Simulation summary

Crystal  Space group  Case  Method  Result
MnPd3Cu4  Pmm2  (001) surface, sites: 1  RPA, on RPBE's structures  adsorption energy of H in the RPA -0.17 eV
MoB(001) slab  I4_1/amd, #141  sites: 1  RPA, on RPBE's structures  adsorption energy of H in the RPA -0.16 eV
ScNi(110) slab  Pm-3m, #221  -  RPA, on RPBE's structures  adsorption energy of H in the RPA -0.76 eV; adsorption energy of CO in the RPA -1.65 eV; adsorption energy of H less that of CO in the RPA 0.90 eV
Pd4CuIn(310) slab  C2/m, #12  -  RPA, on RPBE's structures  adsorption energy of H in the RPA -0.50 eV; adsorption energy of CO in the RPA -1.25 eV; adsorption energy of H less that of CO in the RPA 0.75 eV
SrGaN(110) slab  P4/nmm, #129  sites: 1  the study of adsorption in the RPA (on RPBE's orbitals and r²SCAN's structures)  adsorption energy of H in the RPA -0.58 eV
testibiopalladite (PdSbTe)  -  (100) facet  RPA, on RPBE's structures  adsorption energy of H in the RPA 0.27 eV
α-ThSi2-type LaGe2(110) slab  -  sites: 1  RPA, on RPBE's structures  adsorption energy of H in the RPA 0.12 eV
AgMg2InTe4(001) slab  I-42m, #121  sites: 1  the study of adsorption in the RPA (on RPBE's orbitals and r²SCAN+rVV10's structures)  adsorption energy of H in the RPA 1.44 eV
Zr2TiC3(11-22) slab  P-3m1, #164  sites: 1  RPA, on RPBE's structures  adsorption energy of H in the RPA -1.47 eV
Mg2Zr3TiC2(0001) slab  R3m, #160  sites: 1  RPA, on RPBE's structures  adsorption energy of H in the RPA -1.37 eV; adsorption energy of OH in the RPA -2.78 eV; adsorption energy of H less that of OH in the RPA 1.41 eV
SmRuGe(001) slab  P4/nmm, #129  -  RPA, on RPBE's structures  adsorption energy of H in the RPA 0.10 eV
TaW3B4  Pmm2  (001) surface, sites: 1  RPA, on RPBE's structures  adsorption energy of H in the RPA -0.47 eV
chalcopyrite MgSiP2(110) slab  -  sites: 1  the study of adsorption in the RPA (on RPBE's orbitals and r²SCAN's structures)  adsorption energy of H in the RPA 0.16 eV
CoAlGe(100) slab  P2_1/m, #11  sites: 1  RPA, on RPBE's structures  adsorption energy of H in the RPA -0.15 eV; adsorption energy of CO in the RPA -0.58 eV; adsorption energy of H less that of CO in the RPA 0.43 eV
Ti3VC4(201) slab  Cmmm, #65  sites: 1  RPA, on RPBE's structures  adsorption energy of H in the RPA -0.13 eV
ScIn2(010) slab  Cmmm, #65  sites: 1  RPA, on RPBE's structures  adsorption energy of H in the RPA -0.08 eV
L12 YPd3(111) slab  -  sites: 1  RPA, on RPBE's structures  adsorption energy of H in the RPA -0.83 eV; adsorption energy of S in the RPA -1.96 eV; adsorption energy of H less that of S in the RPA 1.13 eV
NbCoRu(11-20) slab  P6_3/mmc, #194  -  RPA, on RPBE's structures  adsorption energy of H in the RPA -0.79 eV
MoAlB MAB phase(010) slab  -  sites: 1  RPA, on RPBE's structures  adsorption energy of H in the RPA -0.68 eV
Y4Pt3Zn(001) slab  Pmm2, #25  sites: 2  RPA, on RPBE's structures  adsorption energy of H in the RPA -0.60 eV; adsorption energy of CO in the RPA -1.20 eV; adsorption energy of H less that of CO in the RPA 0.60 eV
CaRhO3(001) slab  Cmcm, #63  sites: 1  RPA, on RPBE's structures  adsorption energy of H in the RPA -1.62 eV; adsorption energy of CH3 in the RPA -0.75 eV; adsorption energy of H less that of CH3 in the RPA -0.87 eV
clinopyroxene CaZnGe2O6  C2/c  (110) surface, sites: 1  RPA, on RPBE's structures  adsorption energy of H in the RPA 1.01 eV
Zr2Ni3Si(10-10) slab  P6_3/mmc, #194  sites: 1  RPA, on RPBE's structures  adsorption energy of H in the RPA -1.06 eV
6H-perovskite Ba3NiIr2O9(0001) slab  -  sites: 1  RPA, on RPBE's structures  adsorption energy of H in the RPA -0.94 eV
Pd4CuAl(100) slab  C2/m, #12  -  RPA, on RPBE's structures  adsorption energy of H in the RPA -0.34 eV; adsorption energy of CO in the RPA -0.99 eV; adsorption energy of H less that of CO in the RPA 0.65 eV